DFT results

At the HSE03 level, a (110)-oriented surface of CoSc [Pm-3m] (film thickness 10.9 Å) shows a largest spin moment on one atom of 1.635 μB.
According to PET-MAD-S 1.6 (machine-learned potential), Au substituting for Rh (site 1 of 2) in NbRh [Pmma] (1 in 12) has a substitution energy of 0.7 eV.
At the DFT (r2SCAN) level, a (100)-oriented surface of Sn3RuY [I4mm] (film thickness 9.3 Å) (remark: doubtful: the cells may differ in a second way, such as a distortion that only some of them made, so their differences needn't come from the stated change) shows a distance between the film's outermost nuclei of 8.093 Å and a shortest distance between two atoms of 2.552 Å.
According to hybrid DFT (HSE06), the (001) surface of BaSnS3 [Pnma] (14.5 Å film) has a calculated smallest direct gap of 1.999 eV.
According to hybrid DFT (HSE06), Mo at the Nb position (Mo_Nb) (12-fold site) in Nb3Be2 [P4/mbm] (site fraction 1/18) (remark: doubtful: it includes the strain energy of another functional's geometry) has a substitution energy of -0.3 eV.
According to hybrid DFT (HSE06), Sb substituting for Ge (5-fold site) in Ca2Ir4ZnGe3 [C222] (1 in 9) has a substitution energy of 0.6 eV.
At the DFT-PBEsol level, a thin film exposing the (100) face of Ba2As (~10 Å thick) shows a density of states within about 0.2 eV of the Fermi level of 0.680 states/eV per atom.
According to r²SCAN+SOC, a (110)-oriented surface of Ru2HfGe [Fm-3m] (film thickness 8.8 Å) has a work function of 4.2 eV.
According to DFT-PBEsol, Ru4NbHf5 [P4/mmm] has an elastic constant C33 of 308.8 GPa, an elastic constant C44 of 86.06 GPa, a Poisson's ratio (Hill average) of 0.293, a longitudinal speed of sound in a polycrystal of 4.845 km/s, a transverse speed of sound in a polycrystal of 2.623 km/s and an elastic Debye temperature of 338.4 K.
According to DFT-PBEsol, a neutral vacancy on the Cl sublattice (V_Cl) in IrMgRbCl6 [P312] (27-site supercell, all Δμ = 0 relative to the elemental phases) has a formation energy of 3.0 eV.
At the HISS level, CoVSi [R-3m] shows an electron effective mass of 3.75 m_e.
According to hybrid DFT (HSE06), the (100) surface of NbRh5 [Cmmm] (7.7 Å film) has a work function of 4.8 eV.
According to hybrid DFT (HSE06), neutral Rh on the Pd site (Rh_Pd) in PdRh3Y4 [P4/mmm] (32 atoms/cell) has a density of states within about 0.4 eV of the Fermi level of 0.426 states/eV per atom.
According to MS-PBEl, neutral S on the Pb site (S_Pb) (site 1 of 6) in SnPb6S3Se4 [P1] (28-site supercell, all Δμ = 0 relative to the elemental phases) (remark: doubtful: it includes the strain energy of another functional's geometry) has a formation energy of 2.2 eV.
According to PET-OMat-S (machine-learned potential), Mg2Rh6C [Fm-3m] has a longitudinal speed of sound in a polycrystal of 5.955 km/s, a transverse speed of sound in a polycrystal of 3.299 km/s and an elastic Debye temperature of 455.9 K.
According to DFT (r2SCAN), a (100)-oriented surface of Sc2Y2La [P4/mbm] (film thickness 9.1 Å) has a calculated band gap of 0.0 eV.
At the HISS level, a (010)-oriented surface of ordered Hg0.5Zn0.5S [Pna2_1] (film thickness 11.9 Å) shows a calculated band gap of 2.8 eV.
According to hybrid DFT (HSE06), the (001) surface of SrPo [Fm-3m] (10.1 Å film) has a mean distance to the nearest neighbour of 3.373 Å, a distance between the film's outermost nuclei of 6.975 Å and a shortest distance between two atoms of 3.321 Å.
According to rev-vdW-DF2, Nb at the Zr position (Nb_Zr) in InZrSeS [R3m] (site fraction 1/7) has a density of states within about 0.4 eV of the Fermi level of 0.426 states/eV per atom.
According to DFT-PBEsol, a (11-20)-oriented surface of ScFrSe2 [P6_3/mmc] (film thickness 6.0 Å) has an electron affinity of 2.7 eV.
At the hybrid DFT (HSE06) level, a neutral vacancy on the Zn sublattice (V_Zn) in ZnCd3STe3 [Amm2] (32-site supercell, all Δμ = 0 relative to the elemental phases) (remark: doubtful: it includes the strain energy of another functional's geometry) shows a formation energy of 2.7 eV.
According to hybrid DFT (HSE06), AlFe6Si5 [Immm] (remark: doubtful: it includes the strain energy of another functional's geometry) has a formation energy of 0.0 eV/atom.
At the OFR2 level, the neutral Mo self-interstitial (Mo_i) in Chevrel-phase SnMo6Se8 (30-site supercell, all Δμ = 0 relative to the elemental phases) (remark: doubtful: it includes the strain energy of another functional's geometry) shows a formation energy of 1.1 eV.
At the OFR2 level, Ga at the Al position (Ga_Al) in Al2La3Mg [P4/mmm] (site fraction 1/8) (remark: doubtful: it includes the strain energy of another functional's geometry) shows a substitution energy of -0.4 eV.
According to r²SCAN+rVV10, In2Ni2Ca [P-1] has a volume of 20 Å³/atom.
At the hybrid DFT (HSE06) level, GaNi4Ta [C2/m] shows a calculated band gap of 0.0 eV.
According to WC, a (100)-oriented surface of Zn8Ta [I4/mmm] (film thickness 12.3 Å) has a density of states within about 0.2 eV of the Fermi level of 0.379 states/eV per atom.
At the DFT (r2SCAN) level, HfCo2NiSi5 [P3m1] shows a lattice constant a of 3.851 Å and a lattice constant c of 9.691 Å.
At the DFT (r2SCAN) level, a (110)-oriented surface of ZnCrTi2 [P4/mmm] (film thickness 6.5 Å) shows a calculated band gap of 0.0 eV.
At the PET-MAD-S 1.6 (machine-learned potential) level, Al2NbHf3 [P-3m1] shows a lowest optical phonon at the zone centre (negative if imaginary) of 41.27 cm⁻¹.
According to DFT (LDA), a (010)-oriented surface of ordered Cd0.2Hg0.8S [Cm] (film thickness 6.2 Å) has an electron affinity of 4.9 eV.
According to r²SCAN+SOC, a (110)-oriented surface of Zn2ZrMg [P4/mmm] (film thickness 6.5 Å) has a work function of 3.8 eV.